PET-OMat-S (machine-learned potential) gives NiPdCo2Ru4 [Amm2] (remark: without LO-TO splitting) a highest zone-center phonon of 260 cm⁻¹. DFT-r2SCAN predicts that SiN2 [Pa-3] (+2.4% uniaxial strain along [001]) has a volume of 7.4 Å³ per atom. DFT-PBEsol gives Cu3Au2Y3 [P-62m] a density of states within about 0.2 eV of the Fermi level of 0.786 states/eV per atom. PBEsol+DMFT predicts that HfNbSe3Te [P3m1] has a computed band gap of 0.00 eV. DFT-PBEsol predicts that NiHf4Sb [P4/mcc] has a density of states within about 0.4 eV of the Fermi level of 0.952 states/eV per atom. HSE12s gives Hg3Mg3Se2Te4 [P3m1] a computed smallest direct gap of 0.829 eV. DFT-HSE06 predicts that RhLaP [I41md] has a formation energy of -1.47 eV per atom. PBEsol+D3 predicts that ordered InSe0.5S0.5 [R3m] has a volume of 27.0 Å³ per atom.